GGA-PBEsol gives V3Nb7 (C2/m) a density of states within about 0.2 eV of the Fermi level of 1.582 states/eV per atom, a shear modulus (Hill average) of 28.23 GPa, a Young's modulus (Hill average) of 80.52 GPa, a Poisson's ratio (Hill average) of 0.426, a longitudinal speed of sound in a polycrystal of 5.172 km/s and a transverse speed of sound in a polycrystal of 1.853 km/s.